Task: estimate the DFT-LDA result for neutral B at an interstitial site in intermetallic Y3Cu2Ga7 (space group R-3m) (supercell size: 48 atoms).
Answer: D(E) averaged from about 0.4 eV below to about 0.4 eV above E_F 0.338 states/eV per atom

Q: What does HSE06 hybrid DFT give for a Hf-for-Zr substitution in intermetallic Zr2PdAl3 (space group R-3m) (substituted fraction x = 1/8)?
A: The D(E) averaged from about 0.4 eV below to about 0.4 eV above E_F is 0.631 states/eV per atom.

Task: estimate the DFT (PBEsol) result for As substituting for Sn (site 1 of 6) in Sn3Ge2 (space group C2) (1 in 18).
Answer: D(E) averaged from about 0.4 eV below to about 0.4 eV above E_F 0.170 states/eV per atom

Q: What does BEEF-vdW give for ordered Ge2.5Si4.5C (space group Pmm2)?
A: The D(E) averaged from about 0.4 eV below to about 0.4 eV above E_F is 0.037 states/eV per atom.

Q: What does HSE06 hybrid DFT give for Y4SiSeS2 (space group P2/m)?
A: The D(E) averaged from about 0.4 eV below to about 0.4 eV above E_F is 0.282 states/eV per atom, the VRH shear modulus G is 54.88 GPa, the isotropic Young's modulus in the Voigt–Reuss–Hill (VRH) scheme is 135.0 GPa and the polycrystalline Poisson's ratio ν (Hill average) is 0.230.

Task: estimate the DFT (PBEsol) result for a neutral Co vacancy defect in intermetallic Sc2Ru3Co (space group R-3m) (supercell size: 24 atoms).
Answer: D(E) averaged from about 0.4 eV below to about 0.4 eV above E_F 1.005 states/eV per atom, net spin magnetic moment per cell 0.000 Bohr magnetons and maximum site-projected spin moment 0.000 Bohr magnetons

Task: estimate the HSE06 hybrid DFT result for 4H-silver (remark: doubtful: the k-mesh, or the interpolation on it, may be too coarse).
Answer: D(E) averaged from about 0.4 eV below to about 0.4 eV above E_F 0.237 states/eV per atom

Task: estimate the mBEEF result for intermetallic Ta4PdIr11 (space group Amm2) (close dopant pair).
Answer: D(E) averaged from about 0.4 eV below to about 0.4 eV above E_F 0.389 states/eV per atom

Task: estimate the MGGAC result for intermetallic MnNi5Al2 (space group I4/mmm).
Answer: D(E) averaged from about 0.4 eV below to about 0.4 eV above E_F 0.589 states/eV per atom, near-E_F spin polarization -34.72 % and maximum site-projected spin moment 3.806 Bohr magnetons

Q: What does HSE06 hybrid DFT give for a Ta-for-vanadium substitution in intermetallic ZrNbV4 (space group F-43m) (substituted fraction x = 1/16)?
A: The D(E) averaged from about 0.4 eV below to about 0.4 eV above E_F is 1.181 states/eV per atom.

Q: What does MS1 give for Hf5MoSi4 (space group P4/m)?
A: The D(E) averaged from about 0.4 eV below to about 0.4 eV above E_F is 0.453 states/eV per atom.

Q: What does r²SCAN-L give for a neutral Ba vacancy in BaCaZn2Ga2 (space group P-3m1) (24-atom cell)?
A: The D(E) averaged from about 0.4 eV below to about 0.4 eV above E_F is 0.499 states/eV per atom.